According to DFT (PBEsol), the (010) AgSnCrSe₃ surface [Cmcm] (14.4 Å thick) has a near-Fermi-level density of states (DOS, window half-width ≈ 0.2 eV) of 0.215 states/eV per atom, a degree of spin polarisation around E_F of 92.23 % and a largest local magnetic moment (spin contribution) of 2.901 μ_B. According to HSEsol, the (010) V₃WRu₂ surface [Cmmm] (19.1 Å thick) has a near-Fermi-level density of states (DOS, window half-width ≈ 0.2 eV) of 0.487 states/eV per atom. At the r2SCAN meta-GGA level, the (100) surface of SrCa2Cu9 [C2/m] (12.6 Å film) (remark: doubtful: the k-mesh, or the interpolation on it, may be too coarse) shows a near-Fermi-level density of states (DOS, window half-width ≈ 0.2 eV) of 0.362 states/eV per atom. According to r2SCAN+D3(BJ)-ATM, the (110) MgY₂Au surface [P4/mmm] (5.2 Å thick) has a near-Fermi-level density of states (DOS, window half-width ≈ 0.2 eV) of 1.158 states/eV per atom. At the DFT (PBEsol) level, the (112̄0) Cu₃Al₄ surface [R3̄m] (7.0 Å thick) shows a near-Fermi-level density of states (DOS, window half-width ≈ 0.2 eV) of 0.419 states/eV per atom. At the r2SCAN meta-GGA level, the (100) surface of ScNiC2 [P4/nmm] (5.0 Å film) shows a near-Fermi-level density of states (DOS, window half-width ≈ 0.2 eV) of 0.465 states/eV per atom. At the r2SCAN meta-GGA level, the (101̄0) ZrRuAl surface [P6̄2m] (21.0 Å thick) shows a near-Fermi-level density of states (DOS, window half-width ≈ 0.2 eV) of 0.647 states/eV per atom. At the DFT (PBEsol) level, the (110) NbVRu₂ surface [P4/mmm] (8.2 Å thick) shows a near-Fermi-level density of states (DOS, window half-width ≈ 0.2 eV) of 1.069 states/eV per atom.